Computed values

Calculations on Ca2Ba2As2O (I4/mmm) with HSE06 hybrid DFT yield a calculated band gap of 1.08 eV.
Calculations on Mg2CrWO6 (P1) with r²SCAN+U shifted to the HSE06 gap yield a calculated onset above band gap of 0.10 eV, an onset of direct absorption at 10 per μm of 2.94 eV, a direct absorption at 589 nm of 6.6 per μm and an efficiency of an ideal solar cell 0.5 μm thick by direct absorption of 29.8 %.
With r2SCAN meta-GGA, we obtain for NbIr2Si (Cmcm) a plasma frequency of 3.78 eV, a rms Fermi velocity of 4.46 ×10⁵ m/s, a resistivity times mean free path of 16.8 ×10⁻¹⁶ Ω m², a lowest plasma frequency of 2.95 eV, a highest plasma frequency of 4.76 eV and a resistivity times mean free path along best axis of 12.1 ×10⁻¹⁶ Ω m².
With r2SCAN meta-GGA, we obtain for Rb2U3O14Se2 (P-1) an energy above hull of 0.0 meV/atom, a cohesive energy of 5.49 eV/atom, a density of 5.40 g/cm³ and a formation energy with spin-orbit coupling of -2.521 eV/atom.
Calculations on Ni2ScCaSi4 (Amm2) with r2SCAN meta-GGA yield a volume of 15.7 Å³ per atom.
Calculations on Sc3Ag2Zn4 (C2/m) with r2SCAN meta-GGA yield an interband ε2 (3 eV) of 7.6 and an interband ε2 (5 eV) of 8.8.
Calculations on Nd(NO3)(SO4)·3H2O (P21/m) with r²SCAN+rVV10 (remark: 4f levels left out) yield a gap slope with pressure of 6.1 meV/GPa, a calculated gap slope with log volume of -0.22 eV and a hydrostatic bulk modulus of 36.3 GPa.
With r2SCAN meta-GGA, we obtain for AlZn3Ni4 (P4/mmm) a shear modulus of 63.7 GPa, a Young's modulus of 170 GPa, a Poisson ratio of 0.33, a density of 8.18 g/cm³, a hydrostatic bulk modulus of 171 GPa and a universal anisotropy index of 4.7.
With r²SCAN+rVV10 shifted to the HSE06 gap, we obtain for PaAgCsTe3 (P21/m) a calculated onset above band gap of 0.21 eV, an onset of direct absorption at 10 per μm of 2.94 eV, a direct absorption at 589 nm of 1.2 per μm and an efficiency of an ideal solar cell 0.5 μm thick by direct absorption of 23.6 %.
Calculations on europium hafnate pyrochlore with r2SCAN meta-GGA yield a mean Bader charge (Eu) of 2.10 e, a mean Bader charge (Hf) of 2.72 e and a mean Bader charge (O) of -1.38 e.
With r²SCAN+rVV10, we obtain for PaTlKI6 (P-31c) a mean Bader charge (K) of 0.83 e, a mean Bader charge (Tl) of 0.64 e, a mean Bader charge (Pa) of 2.11 e and a mean Bader charge (I) of -0.60 e.
Calculations on In3Cu2NiZr2Hf (Amm2) with r2SCAN meta-GGA yield an elastic constant (C44) of 64.4 GPa, an elastic constant (C55) of 95.2 GPa and an elastic constant (C66) of 98.6 GPa.